Compound & Symmetry & System & Theory & Remark & Ionization energy [eV] \\
\hline
In3Al2P3Sb2 & Cm, no. 8 & (010) slab, 6.3 Å slab & vdW-DF2 & - & 5.44 \\
GaAlAsSb & Pmm2, no. 25 & (100) slab, 18.8 Å slab & hybrid DFT (HSE06) & - & 5.08 \\
lanthanum vanadate & I41/a, no. 88 & (001) slab, 14.8 Å slab & WC & - & 6.61 \\
TlCdSb & Pnma & (010) surface, 7.4 Å film & hybrid DFT (HSE06) & - & 4.35 \\
Lu2ZrO5 & Cmcm, no. 63 & (001) slab, 16.1 Å slab & mBEEF & - & 4.99 \\
Mg2SeI2 & - & atomically thin sheet & vdW-DF2 & - & 6.44 \\
strontium selenite & P21/m, no. 11 & (100) slab, 12.6 Å slab & TASK & - & 5.18 \\
LaPtI & P-3m1, no. 164 & atomically thin sheet, 1-layer & rVV10 & - & 5.43 \\
Mg2Cd3Se2Te3 & I-4m2, no. 119 & (100) slab, 6.7 Å slab & hybrid DFT (HSE06) & - & 6.02 \\
rubidium hexafluororuthenate(V) & R-3m, no. 166 & (11-20) slab, 11.7 Å slab & DFT (r2SCAN) & - & 8.42 \\
Ga3As2Sb & Cmc21, no. 36 & (110) slab, 8.1 Å slab & DFT (PBEsol) & - & 5.01 \\
CaTlTeI & R3m, no. 160 & atomically thin sheet, 1-layer & SCAN+rVV10 & doubtful & 6.24 \\
Ba2CdB2O6 & - & (100)-oriented film, thickness ≈ 8 Å, Pb substituted for the outermost Ba & DFT (PBEsol) & - & 5.52 \\
PbSn4Se5 & C2/m & (100) surface, 12.2 Å film & DFT (LDA) & doubtful: the cells may differ in a second way, such as a distortion that only some of them made, so their differences needn't come from the stated change & 5.23 \\
B2NP & Pmc21, no. 26 & (110) slab, 12.5 Å slab & SCAN & - & 5.31 \\
ZnTiO3 & P-1 & (010) surface, 9.7 Å film & DFT (r2SCAN) & - & 7.27 \\